{"formula": "amorphous In-Ga oxide (In:Ga = 1:5)", "case": "O atom (bonded to 3 Ga; 1.87 Å from the defect) at an O vacancy with one H 3.2 Å away (charge -1; as H on metal; the missing O was bonded to 3 Ga; the metals nearest to the vacant site are Ga at 1.6 Å, In at 1.8 Å, Ga at 2.1 Å, Ga at 3.1 Å and Ga at 3.4 Å)", "xc": "HSE06 on r2SCAN geometries", "remark": "such values missed their lab check; a learned potential made the glass; metals trap two of the electrons, and in HSE06 such forms are almost never as stable as charge +1", "¹⁷O quadrupolar coupling constant C_Q [MHz]": 5.92}